{"compound": "fluorite PuO2", "system": "F-for-O substitution, 1 in every 16 substituted", "method": "HSE06 hybrid DFT", "remark": "doubtful: the cells may be in different spin or electronic states, so their differences needn't come from the stated change", "density of states within about 0.4 eV of the Fermi level [states/eV per atom]": 0.349}
{"compound": "Al3N2As", "space_group": "P3m1", "system": "neutral Al self-interstitial, simulation box of 48 atoms", "method": "HSE06 hybrid DFT", "density of states within about 0.4 eV of the Fermi level [states/eV per atom]": 0.099}